Hf3PdPtZr3 in R3 by HSE12s+SOC -> DOS within ~0.2 eV of EF 0.832 states/eV per atom
Y4PtAl3 in Pmm2, -4.5% biaxial strain in the (010) plane by PBEsol -> DOS within ~0.2 eV of EF 0.864 states/eV per atom, strain energy 39.15 meV/atom, mean in-plane stress (negative in compression) -6.330 GPa
Bi2CoLa4 in Cmmm by LDA -> DOS within ~0.2 eV of EF 0.801 states/eV per atom
Al4HfIr5 in P4/mmm by BLYP -> DOS within ~0.2 eV of EF 0.225 states/eV per atom
HfPt2Se5Te in P3m1, -1.5% biaxial strain in the (0001) plane by rev-vdW-DF2 -> DOS within ~0.2 eV of EF 0.129 states/eV per atom
Ag2Si3 in P63/mmc, on the lattice of Ag2Ge3 by PBEsol -> DOS within ~0.2 eV of EF 0.395 states/eV per atom
In4NP2As in Pmm2 by PBEsol -> DOS within ~0.2 eV of EF 0.034 states/eV per atom
SrPd2Pb2 in P4/nmm, on the lattice of SrPd2Sn2 by PBEsol -> DOS within ~0.2 eV of EF 0.512 states/eV per atom
PSb2Sc4Te in P4/mmm by r²SCAN -> DOS within ~0.2 eV of EF 0.263 states/eV per atom
C2N2TaW3 in Cm, -0.8% uniaxial strain along [001] by PBEsol -> DOS within ~0.2 eV of EF 0.214 states/eV per atom, strain energy 1.373 meV/atom, applied uniaxial stress (σ > 0 for tension) -5.334 GPa
Br4Cl2K2Nb in C2/m, at 1.5 GPa by LDA -> DOS within ~0.2 eV of EF 0.942 states/eV per atom
As4La5Sb in I4/mmm by SCAN+rVV10 -> DOS within ~0.2 eV of EF 0.058 states/eV per atom
Pd7V in I4/mmm, +3% biaxial strain in the (110) plane, other dimensions held by PBEsol (remark: doubtful: the average over energy may be far from the value at the Fermi level itself, and can even change the other way) -> DOS within ~0.2 eV of EF 1.105 states/eV per atom
CuRh2Zr in I4/mmm by MS2 -> DOS within ~0.2 eV of EF 0.838 states/eV per atom, average vF 3.199 10⁵ m/s
CoO6PdSr in P312, on the lattice of SrRhPdO6 by N12 -> DOS within ~0.2 eV of EF 0.602 states/eV per atom, spin polarisation of the electronic states near the Fermi level -95.10 %, maximum spin magnetic moment on a single atom 0.992 μ_B
C3NV6 in R3 by MS0 -> DOS within ~0.2 eV of EF 0.609 states/eV per atom
AlCTa2 in P63/mmc, at 15 GPa by r²SCAN -> DOS within ~0.2 eV of EF 0.281 states/eV per atom
AlCo2Sn2 in P-3m1 by r²SCAN+rVV10 -> DOS within ~0.2 eV of EF 0.325 states/eV per atom
Al2B2NP3 in P3m1, -0.5% uniaxial strain along [11-20] by AM05 -> DOS within ~0.2 eV of EF 0.090 states/eV per atom
Ba5Mg in P-62m by HSE06 -> DOS within ~0.2 eV of EF 1.058 states/eV per atom, isotropic shear modulus μ (Hill approximation) 2.54 GPa, Hill Young's modulus EH 6.92 GPa, relative energy E_rel (reference: C2/m structure) 63.30 meV/atom, isotropic Poisson ratio (VRH) 0.363
Cu3Ti4W in P4/mmm by MS1 -> DOS within ~0.2 eV of EF 0.785 states/eV per atom, spin polarisation of the electronic states near the Fermi level 3.07 %, maximum spin magnetic moment on a single atom 0.768 μ_B
Sn2Te3 in R-3m, +3.6% biaxial strain in the (0001) plane by HSE06 -> DOS within ~0.2 eV of EF 0.393 states/eV per atom
TaWZr in Imma by PBEsol -> DOS within ~0.2 eV of EF 1.086 states/eV per atom
Ba2ZnAl in Imm2 by r²SCAN+SOC (remark: doubtful: the k-mesh, or the interpolation on it, may be too coarse) -> DOS within ~0.2 eV of EF 0.716 states/eV per atom, average vF 3.862 10⁵ m/s